With DFT (r2SCAN), we obtain for the (100) surface of tetragonal Mg$_5$STe$_4$ (I$\bar{4}$m2) (9.0 Å thick film) (remark: doubtful: the cells may differ in a second way, such as a distortion that only some of them made, so their differences needn't come from the stated change) an E$_{surf}$ of 0.4 J/m2. With hybrid DFT (HSE06), we obtain for Mn substituting for Ni in KNa2NiO2 (I4/mmm) (1 in 5) a total magnetic moment per cell of 8 μB and a maximum spin magnetic moment on a single atom of 3.446 μB. With PET-OMat-S (machine-learned potential), we obtain for monoclinic Al$_4$Co$_6$Ga$_2$InZn (C2/m) a ΔH$_f$ of -0.3 eV/atom. With optB88-vdW, we obtain for a sheet of monoclinic Hf$_2$S$_3$Se (Pm) (N = 2 layers) a m$_e$* of 0.43 m_0.